DFT results

| crystal | symmetry | functional | absorption of a small sphere in water (400 to 700 nm) [μm²/μm³] | absorption of a small sphere in water (700 to 1350 nm) [μm²/μm³] |
|---|---|---|---|---|
| Ag₃AuZn₃ intermetallic | Cmmm | r2SCAN meta-GGA | 13 | 1.8 |
| La₅Ge₂C₂ | Pbam | r2SCAN meta-GGA | 16 | 4.9 |